Computed values

HSE06@PBE gives an atomically thin sheet of ordered InTe0.5Se0.5 [#160] (2L) a theoretical band gap E_g of 1.31 eV.